Computed values

Q: What does r²SCAN+rVV10 give for a Si atom (in SiH3; bonded to 3 H, and to 2 O of the surface) of the adsorbed product of the step O-H* + SiH3(NSi2H6) → O-SiH3* + disilazane on HfO2(-111) (monoclinic, hydroxylated, 2.3 terminal OH nm⁻² + 2.3 bridging OH nm⁻²) (θ = 0.76 nm⁻²) (remark: the product may have lower forms)?
A: The shortest bond length Si-H is 1.48 Å, the longest bond length Si-H is 1.72 Å, the shortest bond length Si-O (to the surface) is 1.64 Å, the longest bond length Si-O (to the surface) is 1.71 Å and the height above the adsorbate-free surface's top heavy atom is 0.2 Å.